| Crystal | Symmetry | Theory | Remark | Result | experimental value |
|---|---|---|---|---|---|
| TiRu₄Ge₃ | I4/mmm | rev-vdW-DF2 | - | density of states within about 0.2 eV of the Fermi level 0.159 states/eV per atom | - |
| NpFe2 | Fd-3m | PBEsol+SOC | doubtful | density of states within about 0.2 eV of the Fermi level 2.397 states/eV per atom; largest spin moment on one atom 0.005 μB | ordered moment 1.35 μB (for Fe) |